Formula & Space group & System & Functional & Remark & Result \\
\hline
MnPbTeO$_6$ & P312, No. 149 & - & PBEsol & not the ground state & calculated E$_g$ 0.8 eV \\
Sc$_2$InAlC & P4/mmm, No. 123 & - & HSEsol & - & electronic density of states near the Fermi level (within about 0.4 eV) 0.154 states/eV per atom; VRH shear modulus G 92.89 GPa; Young's modulus E in the Hill approximation 220.4 GPa; elastic stiffness constant C$_{11}$ 247.9 GPa; elastic stiffness constant C$_{12}$ 22.26 GPa; elastic stiffness constant C$_{13}$ 76.54 GPa \\
Sb$_2$SeTe$_2$ & C2/m, No. 12 & sheet, layer number N = 1 & rev-vdW-DF2 & - & directionally averaged hole effective mass (harmonic mean) 0.236 m₀ \\
NbRuP & Pnma & (001) surface, 10.7 Å film & r2SCAN & - & electronic density of states near the Fermi level (within about 0.2 eV) 0.565 states/eV per atom \\
(100) CoTi$_2$S$_4$ surface & C2/m, No. 12 & 16.4 Å slab & r2SCAN & - & calculated E$_g$ 0.0 eV \\
ordered Ge$_{0.5}$Si$_{0.5}$O$_2$ & Pmmm, No. 47 & neutral missing O atom (VO) (next to 3 Si), 48-site supercell, all Δμ = 0 relative to the elemental phases & LDA & doubtful: it includes the strain energy of another functional's geometry & ΔE$_f$ 7.0 eV \\
TaN & P$\bar{6}$2m, No. 189 & La replacing Ta (LaTa) (6-fold site), on 1 of 18 sublattice sites & r2SCAN+rVV10+SOC & - & electronic density of states near the Fermi level (within about 0.4 eV) 0.132 states/eV per atom \\
(001) ZnWO$_4$ surface & P2$_1$/c, No. 14 & 5.1 Å slab & SevenNet-0 (machine-learned potential) & - & specific surface energy 0.7 J/m^2 \\
CaYNi$_2$As$_2$ & P$\bar{3}$m1, No. 164 & La replacing Ca (LaCa), on 1 of 4 sublattice sites & PET-MAD-S 1.6 (machine-learned potential) & - & ΔE$_{sub}$ -0.8 eV \\
BaPbIn4O8 & P2/m & - & r2SCAN & - & calculated E$_g$ 0.3 eV \\
ZnCuS2 & P-4m2 & - & LDA & doubtful: the average over energy may be far from the value at the Fermi level itself, and can even change the other way & electronic density of states near the Fermi level (within about 0.4 eV) 0.569 states/eV per atom \\
TiV$_3$In$_2$C$_2$ & P3m1, No. 156 & Mn replacing Ti (Mn$_\text{Ti}$), on 1 of 4 sublattice sites & PET-OMat-S (machine-learned potential) & - & ΔE$_{sub}$ 1.5 eV \\
Si$_7$C$_3$ & I$\bar{4}$m2, No. 119 & neutral missing Si atom (VSi) (site 3 of 4), 50-atom host supercell, C-rich regime & LDA & doubtful: it includes the strain energy of another functional's geometry & ΔE$_f$ -2.6 eV \\
LaNi$_2$In & P6$_3$/mmc, No. 194 & Y replacing La (YLa), on 1 of 8 sublattice sites & optB88-vdW & - & electronic density of states near the Fermi level (within about 0.4 eV) 0.709 states/eV per atom \\
Ag3Zn6GaB2O12 & I222 & - & HSE06 & - & calculated E$_g$ 1.9 eV \\
TaMo2Si6 & C222 & - & HSE06 & - & electronic density of states near the Fermi level (within about 0.4 eV) 0.219 states/eV per atom \\
MnZn2O3 & Cc & - & r2SCAN & - & a 5.645 angstrom; unit-cell edge length b 9.796 angstrom; lattice constant c 5.600 angstrom \\
(100) Ti$_2$Nb$_5$Mo surface & I4/mmm, No. 139 & 11.4 Å slab & r2SCAN & - & workfunction 4.6 eV \\
(010) Pd$_6$Cu$_5$Ge surface & Cmmm, No. 65 & 12.6 Å slab & HSE06 & doubtful: it includes the strain energy of another functional's geometry & specific surface energy 1.4 J/m^2 \\
YRh3P & I4mm & neutral P interstitial, 25-atom cell & r2SCAN+rVV10+SOC & - & electronic density of states near the Fermi level (within about 0.4 eV) 0.472 states/eV per atom \\
(11$\bar{2}$0) Co$_2$Ag$_2$Cu surface & R3m, No. 160 & 4.0 Å slab & r2SCAN & - & average distance from each atom to its closest neighbor 2.476 angstrom; film thickness (nucleus to nucleus) 2.951 angstrom; minimum interatomic distance 2.109 angstrom \\
Ti$_3$Co$_5$B$_2$ & P4/mbm, No. 127 & neutral missing Ti atom (VTi) (8-fold site), cell size N$_{atoms}$ = 40 & r2SCAN+rVV10 & - & electronic density of states near the Fermi level (within about 0.4 eV) 0.510 states/eV per atom \\
Ga$_5$BN$_6$ & P$\bar{6}$2m, No. 189 & - & rev-vdW-DF2 & doubtful: the cell and its end members may not have kept one structure & energy of mixing ΔE$_{mix}$ (reference states: BN and GaN, both in space group P$\bar{6}$m2) 115.3 meV/atom \\
Rh$_2$PdSi$_2$ & P4/mbm, No. 127 & neutral Si-on-Rh antisite (SiRh), 30-site supercell, all Δμ = 0 relative to the elemental phases & PBEsol & - & ΔE$_f$ 2.8 eV \\
antifluorite Li2S & Fm-3m & - & GW (G0W0@PBE) & - & calculated E$_g$ 5.0 eV \\
Ni$_6$Mn$_5$Fe & C2/m, No. 12 & - & r2SCAN & doubtful: it relaxed to a cell whose proportions differ from the given one's by over 8% & volume 12 Å^3/atom \\
TiTaRuCo & Pmmm, No. 47 & Pd replacing Co (PdCo), on 1 of 8 sublattice sites & PBEsol & - & ΔE$_{sub}$ 0.1 eV \\
NaLi$_2$InF$_6$ & R3, No. 146 & Pb replacing Li (PbLi) (site 1 of 2), on 1 of 8 sublattice sites & HSE06 & - & calculated maximum bandgap in the neighbourhood of the Fermi energy 5.303 eV; calculated E$_{LUMO}$ − E$_{HOMO}$ 0.000 eV \\
(110) Ti$_4$AuZn surface & P4/mmm, No. 123 & 6.4 Å slab & HSE06 & - & calculated E$_g$ 0.0 eV \\
FeIr$_4$ZnGa$_2$ & P4/mmm, No. 123 & neutral missing Zn atom (VZn), 32-site supercell, all Δμ = 0 relative to the elemental phases & PBEsol & - & ΔE$_f$ 1.7 eV \\
B2 PdCu & Pm-3m & Ge substituting for Pd, 1 in 16 & HISS & doubtful & electronic density of states near the Fermi level (within about 0.4 eV) 0.191 states/eV per atom \\
Y5SnSe4 & I4/m & (100) surface, 4.6 Å film & r2SCAN & - & workfunction 2.8 eV \\